Simulation summary

* monoclinic HfO$_2$($\bar{1}$11) fluorinated to 18.3 F atoms/nm², Zn atom (bonded to 2 C) of intact adsorbed ZnEt2, surface coverage 0.76 nm⁻²: r2SCAN+rVV10 (remark: the surface is metastable, as it has a lower form; a bond of the surface opens) shortest bond length Zn-C 1.92 Å, longest bond length Zn-C 1.96 Å, height above the adsorbate-free surface's top heavy atom 1.6 Å